According to PBEsol, SnCd₂GeP₃As (Cm) has an E − E(P1 ordering) of 37.66 meV atom⁻¹.
According to PBEsol, SnCd₂Se₃S (Cm) (Cm order with 67% unlike pairs) has an E − E(P1 ordering) of 8.115 meV atom⁻¹.
At the rev-vdW-DF2 level, Au2N4TeSe (P-1) (P-1 order with 100% unlike pairs) shows an E − E(P1 ordering) of 0.346 meV atom⁻¹.